First-principles data

| crystal | case | theory | remark | result |
|---|---|---|---|---|
| the gas-phase dissociation IrH2Cl → IrHCl + H | - | r²SCAN-D4//ωB97X-D3(BJ) | not checked against measurements | bond dissociation energy D_0 3.18 eV |
| In-Ga-Zn oxide (amorphous, 4:2:3 metal atomic ratio) | O atom (bonded to 1 In and 2 Ga; 3.71 Å from the defect) at interstitial H (charge -1; as a hydroxyl; nearest metals Zn at 2.3 Å, Ga at 2.5 Å, Zn at 2.6 Å, In at 2.8 Å and Zn at 2.9 Å) | r2SCAN | such values missed their lab check; a learned potential made the glass; it may ionize in a larger cell; metals trap two of the electrons, and in HSE06 such forms are almost never as stable as charge +1; includes a lasting rearrangement of the glass | ¹⁷O quadrupole coupling C_Q (eQV_zz/h) 4.60 MHz; EFG tensor asymmetry 0.60 |
| the aqueous cleavage of the Ge-O bond of Ge(OH)2F-OGe(OH)3 (a cluster model of GeO2) by HF | 3 further explicit waters, etchant at 1 mol/L, associative path | ωB97M-V/SMD//B3LYP-D4 | this method missed its lab check | free energy of activation ΔG<sub>act</sub> (25 °C, max. rise from reactants or any prior minimum) 20.6 kJ/mol; log10 of the reaction rate per bond in 1/s from the Eyring equation at 25 °C with 1 M etchant 9.2 |
| m-HfO<sub>2</sub> | Ta<sub>i</sub> center, μ<sub>tot</sub>(q = +3) = 0 μB, μ<sub>tot</sub>(q = +2) = 1 μB | HISS | the spin is unsure; a lower electronic state was found; such values missed their lab check | structural relaxation energy of the q = +3 state from the atomic positions of the q = +2 state 1.00 eV; Huang–Rhys factor on the q = +3 potential energy surface, starting from the q = +2 structure 28; effective harmonic phonon energy of the q = +3 potential energy curve in the +3/+2 configuration coordinate diagram 29 meV; structural relaxation energy of the q = +2 state from the atomic positions of the q = +3 state 1.03 eV; Huang–Rhys factor on the q = +2 potential energy surface, starting from the q = +3 structure 29; effective harmonic phonon energy of the q = +2 potential energy curve in the +3/+2 configuration coordinate diagram 29 meV |
| Mo(N(CH<sub>3</sub>)<sub>2</sub>)4 + SiH<sub>4</sub> → Mo(N(CH<sub>3</sub>)<sub>2</sub>)3(SiH<sub>3</sub>) + HN(CH<sub>3</sub>)<sub>2</sub> (silylation, gas phase) | - | PW6B95-D3(BJ)//ωB97X-D3(BJ) | not checked against measurements; a ground state's spin is unsure | 298 K reaction enthalpy 55.6 kJ/mol |
| amorphous MoO<sub>3</sub>, OH coverage 4.1 nm⁻² (native MoOx model) | reaction O-H* + Ru(tmm)(CO)3 → O-Ru(CO)3(tmm·H)* (Ru(tmm)(CO)3 = tricarbonyl(trimethylenemethane)ruthenium) at a full inhibitor layer of acetic acid (bound by AcOH + OH* → C2H3O2* + H2O; 4.1 per nm²), less one molecule per cell,, 1.46 nm² supercell, gas pressure 10 Pa | transition-state theory on optB88-vdW//r²SCAN+rVV10 | not checked against measurements; a structure isn't fully relaxed; from a constrained structure, not a true saddle; one patch of a glass that a learned potential made; the product can fall back, so it assumes a further step that takes 1 s; the reference layer relaxed to a lower form; with estimated vibrations | common logarithm of the net per-site reaction rate in s⁻¹ at 150 °C, competition from other reactions ignored -5.0; common logarithm of the net per-site reaction rate in s⁻¹ at 250 °C, competition from other reactions ignored -6.5; common logarithm of the net per-site reaction rate in s⁻¹ at 350 °C, competition from other reactions ignored -7.6 |
| gas-phase ion-pair process e⁻ + Pb(OH)<sub>4</sub> → Pb(OH)<sub>3</sub>⁺ + OH⁻ + e⁻ | - | B2GP-PLYP-D3(BJ)//ωB97X-D3(BJ) | not checked against measurements | thermodynamic threshold energy at 0 K 9.40 eV |
| the first intermediate in the aqueous cleavage of the Si-Si bond of Si(OH)-Si under the dimer of a nine-atom cage cut from Si(100) and capped with H (a cluster model of silicon) by HF | 3 further explicit waters, etchant at 1 mol/L, associative path; at this point: adduct | ωB97M-V/SMD//B3LYP-D4 | - | Si-Si WBO (bond to leaving group) 0.78; intrinsic atomic orbital (IAO) charge on the Si center 0.79 e; leaving Si atom charge (IAO) 0.02 e; Wiberg index of the Si–F bond just formed 0.34 |
| a-InGaZnO<sub>4</sub> at a low density of 4.75 g/cm³ | O atom (bonded to 3 In and 1 Zn; to 2 In and 1 Zn without the defect; 3.44 Å from the defect) at interstitial H (charge +1; as a hydroxyl; nearest metals In at 2.6 Å, In at 2.6 Å, Ga at 2.8 Å, Zn at 3.4 Å and In at 3.5 Å) | r2SCAN | such values missed their lab check; a learned potential made the glass; the sign means little, as η is near 1 | ¹⁷O quadrupole coupling C_Q (eQV_zz/h) 2.41 MHz; EFG tensor asymmetry 0.94 |
| bare Ru(0001) | RuO4 adsorbed on a full inhibitor layer of trimethylamine (bound by NMe3 → C3H8N* + ½ H2; 3.2 per nm²), less one molecule per cell,, 1.57 nm² cell, gas at 10 Pa | transition-state theory on rev-vdW-DF2//r²SCAN+rVV10 | not checked against measurements; with estimated vibrations | log₁₀ of the equilibrium fractional surface coverage of the undissociated molecule at 250 °C, reactions excluded 0.0 |
| interstitial O<sub>2</sub> in amorphous InGaZnO_x (In:Ga:Zn = 1:1:2) | electron chemical potential at the CBM, O<sub>2</sub> gas reservoir | HISS | a learned potential made the glass; not checked against measurements, and a related check on crystals missed; without dispersion | s.d. of the q = 0 defect formation energy (DFE) among sites next to voids 0.46 eV; s.d. of the q = -1 defect formation energy (DFE) among sites next to voids 0.51 eV; s.d. of the q = -2 defect formation energy (DFE) among sites next to voids 0.68 eV |
| Σ75 52.2° asymmetric (3 -4 0)/(2 -11 10) GB in fcc Ir with segregated S | lowest configuration found in the search, areal density 3.61 solute atoms/nm² | r2SCAN | the solute changed the boundary's structure | smallest distance between an sulfur atom and any iridium atom 2.21 angstrom; mean Bader charge Q<sub>B</sub> per S impurity atom -0.28 e; Voronoi volume averaged over the sulfur impurity atoms 16.3 Å3 |